DFT results

1. Mg2STe (P3m1): HSE06 calculated smallest direct gap 2.382 eV
2. MgCu2In2S5 (Cm), +1.5% biaxial strain in the (010) plane: HSE06 calculated smallest direct gap 1.213 eV, energy relative to the unstrained cell 3.473 meV/atom, mean in-plane stress, positive in tension 1.692 GPa
3. Hf2TiSiC4 (P3m1), at 4 GPa: PBEsol calculated smallest direct gap 0.939 eV
4. LiScNiSi (F-43m): PBEsol calculated smallest direct gap 1.079 eV
5. RbAu (P-6m2): HSE06 calculated smallest direct gap 2.663 eV
6. Ga2TeS4 (C2/m): RS-DDH+SOC calculated smallest direct gap 2.496 eV
7. Li2SiSe3 (Cc), on the lattice of Li2SiS3: DD-r2SCANH+SOC calculated smallest direct gap 3.864 eV
8. Ga2Se3 (I41md), +2.4% biaxial strain in the (001) plane, other dimensions held: evGW0@r2SCAN calculated smallest direct gap 3.271 eV [experiment: unstrained Ga2Se3 (α, sphalerite, F-43m): smallest direct gap = 2.1 eV]
9. CdHgS2 (I-42d), +1.5% biaxial strain in the (100) plane, other dimensions held: HSE06 calculated smallest direct gap 1.127 eV, energy relative to the unstrained cell 4.387 meV/atom, mean in-plane stress, positive in tension 1.765 GPa
10. Ba2TlTaO6 (Fm-3m): PBE0 calculated smallest direct gap 5.039 eV
11. Sr3Bi2S4Te2 (R-3m): HISS calculated smallest direct gap 1.746 eV
12. SnSiO4 (I-4), at 10 GPa: LMBJ calculated smallest direct gap 5.301 eV
13. ZnIn3PTe4 (P1): PBEsol calculated smallest direct gap 0.741 eV
14. CdHe2HfF6 (Fm-3m), on the lattice of CdHe2TiF6: DSH calculated smallest direct gap 13.67 eV
15. HfPt3S8 (P-3m1), on the lattice of TiPt3S8: r2SCAN+rVV10 calculated smallest direct gap 1.219 eV
16. ScGaN2 (P2/m), on the lattice of ScAlN2: HSE06 calculated smallest direct gap 2.446 eV
17. MgZnSeTe (R3m), -1.6% biaxial strain in the (0001) plane: HSE06 calculated smallest direct gap 2.465 eV
18. BaZnO2 (R-3m): revPBE0 calculated smallest direct gap 5.435 eV
19. RbKPdBr4 (Pmmm), at 6 GPa: r2SCANh calculated smallest direct gap 1.978 eV
20. In2SSe2 (R-3m): DD-RSH-CAM calculated smallest direct gap 1.571 eV
21. Li3Bi (P63/mmc): r2SCAN calculated smallest direct gap 1.486 eV
22. Al2SnSe (I-42d), +1% biaxial strain in the (110) plane: HSE06 calculated smallest direct gap 1.529 eV
23. GaB4P4Sb (I-4): HSE06 calculated smallest direct gap 2.388 eV
24. GeSi3 (P2/m), -1% biaxial strain in the (010) plane: HSE06 calculated smallest direct gap 0.710 eV, energy relative to the unstrained cell 2.834 meV/atom, mean in-plane stress, positive in tension -2.215 GPa